Calculated properties

formula	space group	theory	result
Sr2CrSnO6	C2/m	r²SCAN+U	average Bader volume of Sr 15.5 Å³; average Bader volume of Cr 6.7 Å³; average Bader volume of Sn 9.3 Å³; average Bader volume of O 12.6 Å³
TiNiSi-type HoPdAl	-	r²SCAN	average Bader volume of Ho 16.6 Å³; average Bader volume of Pd 29.2 Å³; average Bader volume of Al 12.4 Å³